Simulation summary

Compound  System  Method  Remark  Saddle-point energy relative to the initial site, ZPE not included [eV]
outward diffusion of Cl at the Si-terminated TaSi2(10-12) surface  1.0 Cl atoms/nm², from its most stable site up to 2.15 Å deep to that on the surface  RPBE on rescaled rev-vdW-DF2 geometries  not checked against measurements; a host atom moved far off its site; metastable, as a structure with a displaced host atom lies over 1 eV lower; the saddle leads to a state with a displaced host atom; not the effective barrier, as the route passes a lower minimum that would trap the atom  0.16
migration of the O atom from a deeper site toward the Si-terminated (011) surface of IrSi  lattice setting b < a < c, most weakly held atom of the O overlayer at 5.1 × 10¹⁴ atoms/cm² (4 per cell), the remaining atoms left on the surface, initial state the most stable site at depth 2.15–4.3 Å, final state the most stable site at depth ≤ 2.15 Å  r2SCAN+rVV10 on rescaled rev-vdW-DF2 geometries  not checked against measurements; the layer reconstructs the surface, and other reconstructions may be lower; a whole plane shifted sideways, so it may depend on the slab's size; metastable, as a structure with another adatom moved lies lower; the saddle leads to a state with a displaced host atom; the saddle leads to a state with another adatom moved; not the effective barrier, as the route passes a lower minimum that would trap the atom  0.83
inward O diffusion at Pd(111)  most weakly bound O adatom at a coverage of 15.1 atoms/nm² (9 per cell), the rest remaining adsorbed, from its most stable surface site to its most stable subsurface site within 2.15 Å of the surface  BEEF-vdW on rescaled rev-vdW-DF2 geometries  not checked against measurements; metastable, as a structure with a displaced host atom lies over 1 eV lower; the highest saddle may be that of a move along the surface; the saddle leads to a state with a displaced host atom; not the effective barrier, as the route passes a lower minimum that would trap the atom  0.53
inward diffusion of O at the Rh(111) surface  the most weakly bound atom of an adsorbed layer of 5.3 O atoms/nm² (3 per cell), with the others left on the surface, from its most stable site up to 2.15 Å deep to that 2.15 to 4.3 Å deep  RPBE on rescaled rev-vdW-DF2 geometries  not checked against measurements; not the effective barrier, as the route passes a lower minimum that would trap the atom  2.28
outward diffusion of P at the TiN(100) surface  θ = 1.4 P atoms nm⁻², segregation from the preferred site 2.15–4.3 Å deep to the preferred surface site  RPBE on rescaled rev-vdW-DF2 geometries  not checked against measurements; metastable, as a structure with a displaced host atom lies over 1 eV lower; the saddle leads to a state with a displaced host atom; not the effective barrier, as the route passes a lower minimum that would trap the atom  0.48
outward diffusion of P at the Al-terminated RuAl(100) surface  1.4 P atoms/nm², from its most stable site 2.15 to 4.3 Å deep to that on the surface  RPBE on rescaled rev-vdW-DF2 geometries  not checked against measurements; metastable, as a structure with a displaced host atom lies over 1 eV lower; the saddle leads to a state with a displaced host atom; not the effective barrier, as the route passes a lower minimum that would trap the atom  0.08